Computed values

crystal & space group & case & theory & result \\
\hline
ZnInAlTe$_4$ & I-4, tetragonal & random solid solution & DFT-HSE06 & gaps to the conduction edge at other points (zone-boundary point k = (0.5, 0.5, 0)) 2.13 eV \\
BaYLaPdO5 & P4/mbm & random alloy & DFT-HSE06 & gaps to the conduction edge at other points (R) 4.09 eV; gaps to the conduction edge at other points (near k = (0.18, 0.18, 0.42)) 4.20 eV; gaps to the conduction edge at other points (A) 4.20 eV; gaps to the conduction edge at other points (Γ) 4.30 eV; gaps to the conduction edge at other points (M) 4.43 eV \\
CuGa$_{0.267}$Sc$_{0.733}$O$_2$ & R-3m, rhombohedral & random solid solution & DFT-HSE06 & gaps to the conduction edge at other points (zone-boundary point k = (0.5, 0, 0.5)) 3.61 eV \\
Zn$_{0.75}$Cd$_{0.25}$GeP$_2$ & I-42d, tetragonal & random solid solution & DFT-HSE06 & gaps to the conduction edge at other points (zone-boundary point k = (0.5, 0.5, 0)) 1.98 eV \\